DFT results

crystal & space group & system & method & cleavage energy [J/m²] \\
\hline
Cd3Br4Cl2 & P-1, no. 2 & nanosheet, 1-layer slab & rev-vdW-DF2 & 0.2 \\
rhombohedral Bi2Se3 & R-3m, no. 166 & nanosheet, N = 2 layers & MACE-MPA-0+D3(BJ) (machine-learned potential) & 0.4 \\
1T-PtSe2 & P-3m1 & sheet, 2 layers & LDA & 0.4 \\
ZrSnSe4 & P2/m, no. 10 & nanosheet, 1-layer slab & PBE+D3(BJ) & 0.4 \\
HfTiS4 & P2/m, no. 10 & nanosheet, N = 2 layers & r2SCAN+D3(BJ) & 0.4 \\
InSbSe3 & R3m, no. 160 & nanosheet, 1-layer slab & LDA & 0.2 \\
Hf3ZrSe8 & C2/m & sheet, 2 layers & PET-OMat-S+D3(BJ) (machine-learned potential) & 0.5 \\
HfSnS2Se2 & P2/m & sheet, 4 layers & PET-OMAD-S+D3(BJ) (machine-learned potential) & 0.6 \\